Computed values

When C₂H₈NO₆P [P2₁/c] is calculated with r2SCAN+rVV10, the electron density of states mass is 20 m_e, the effective density of conduction states at 300 K is 2.3e+21 per cm³, the distance to the next conduction band is 0.00 eV, the hole mass is 13 m_e, the hole density of states mass is 10 m_e and the effective density of valence states at 300 K is 8.1e+20 per cm³.
We ran DFT-r2SCAN on K₃SmF₆ [P2₁/c] and found that its electron density of states mass is 0.58 m_e, its effective density of conduction states at 300 K is 1.1e+19 per cm³, its distance to the next conduction band is 1.47 eV, its hole mass is 34 m_e, its hole density of states mass is 29 m_e and its effective density of valence states at 300 K is 3.8e+21 per cm³.
When Sr3Ca2Si2N6 [C2/c] is calculated with DFT-r2SCAN, the electron density of states mass is 0.47 m_e, the effective density of conduction states at 300 K is 8e+18 per cm³, the distance to the next conduction band is 0.51 eV, the hole mass is 1.3 m_e, the hole density of states mass is 1.8 m_e and the effective density of valence states at 300 K is 6.2e+19 per cm³.
When CuFe₂S₄ [R3m] is calculated with DFT-r2SCAN, the electron density of states mass is 3.8 m_e, the effective density of conduction states at 300 K is 1.8e+20 per cm³, the distance to the next conduction band of its spin is 0.12 eV, the hole mass is 1.4 m_e, the hole density of states mass is 2.7 m_e and the effective density of valence states at 300 K is 1.1e+20 per cm³.
When SrAg₂SnSe₂S₂ [C2] is calculated with r2SCAN+rVV10, the electron density of states mass is 0.29 m_e, the effective density of conduction states at 300 K is 3.9e+18 per cm³, the distance to the next conduction band is 1.32 eV, the hole mass is 0.40 m_e, the hole density of states mass is 0.43 m_e and the effective density of valence states at 300 K is 7.1e+18 per cm³.
When C₄H₇BF₂N₂O₂ [P2₁/c] is calculated with r2SCAN+rVV10, the electron density of states mass is 8.4 m_e, the effective density of conduction states at 300 K is 6.1e+20 per cm³, the distance to the next conduction band is 0.00 eV, the hole mass is 20 m_e, the hole density of states mass is 16 m_e and the effective density of valence states at 300 K is 1.6e+21 per cm³.
When monoclinic double perovskite Sr₂CoWO₆ is calculated with r2SCAN+U, the electron density of states mass is 2.4 m_e, the effective density of conduction states at 300 K is 9.6e+19 per cm³, the distance to the next conduction band of its spin is 0.12 eV, the hole mass is 8.5 m_e, the hole density of states mass is 12 m_e and the effective density of valence states at 300 K is 1e+21 per cm³.
When Ag₃Mn(PO₄)₂ [P-1] is calculated with r2SCAN+U, the electron density of states mass is 12 m_e, the effective density of conduction states at 300 K is 1e+21 per cm³, the distance to the next conduction band of its spin is 0.72 eV, the hole mass is 3.2 m_e, the hole density of states mass is 4.3 m_e and the effective density of valence states at 300 K is 2.2e+20 per cm³.
We ran r2SCAN+rVV10 on KCdPuTe3 [Cmcm] and found that its electron density of states mass is 4.8 m_e, its effective density of conduction states at 300 K is 2.6e+20 per cm³, its distance to the next conduction band of its spin is 0.01 eV, its distance to the conduction bottom of the other spin is 1.21 eV, its hole mass is 0.62 m_e and its hole density of states mass is 0.42 m_e.
We ran DFT-r2SCAN on UFeH6 [C2/m] and found that its electron density of states mass is 8.0 m_e, its effective density of conduction states at 300 K is 5.7e+20 per cm³, its distance to the next conduction band of its spin is 0.10 eV, its distance to the conduction bottom of the other spin is 0.83 eV, its hole mass is 6.3 m_e and its hole density of states mass is 8.5 m_e.
When Na₂CuBe₂O₄ [C2/m] is calculated with DFT-r2SCAN, the electron density of states mass is 18 m_e, the effective density of conduction states at 300 K is 2e+21 per cm³, the distance to the next conduction band of its spin is 0.01 eV, the hole mass is 15 m_e, the hole density of states mass is 15 m_e and the effective density of valence states at 300 K is 1.4e+21 per cm³.
We ran r2SCAN+U on Bi2FeTiO6 [Pm] and found that its electron density of states mass is 0.40 m_e, its effective density of conduction states at 300 K is 6.5e+18 per cm³, its distance to the next conduction band of its spin is 0.98 eV, its hole mass is 21 m_e, its hole density of states mass is 17 m_e and its effective density of valence states at 300 K is 1.8e+21 per cm³.
When RbVO2(SO4) [P212121] is calculated with DFT-r2SCAN, the electron density of states mass is 8.5 m_e, the effective density of conduction states at 300 K is 6.2e+20 per cm³, the distance to the next conduction band is 0.00 eV, the hole mass is 33 m_e, the hole density of states mass is 18 m_e and the effective density of valence states at 300 K is 1.9e+21 per cm³.
When Li₄ScCrO₆ [C2] is calculated with r2SCAN+U, the electron density of states mass is 6.3 m_e, the effective density of conduction states at 300 K is 4e+20 per cm³, the distance to the next conduction band of its spin is 0.08 eV, the distance to the conduction bottom of the other spin is 0.98 eV, the hole mass is 6.8 m_e and the hole density of states mass is 10 m_e.
We ran DFT-r2SCAN on SrTi₂F₁₀ [C2/c] and found that its electron density of states mass is 7.2 m_e, its effective density of conduction states at 300 K is 4.8e+20 per cm³, its distance to the next conduction band is 0.00 eV, its hole mass is 23 m_e, its hole density of states mass is 26 m_e and its effective density of valence states at 300 K is 3.2e+21 per cm³.
When C₁₆H₁₆CuN₂O₅ [P-1] is calculated with r2SCAN+rVV10, the electron density of states mass is 18 m_e, the effective density of conduction states at 300 K is 2e+21 per cm³, the distance to the next conduction band of its spin is 0.41 eV, the hole density of states mass is 15 m_e, the effective density of valence states at 300 K is 1.4e+21 per cm³ and the distance to the next valence band of its spin is 0.13 eV.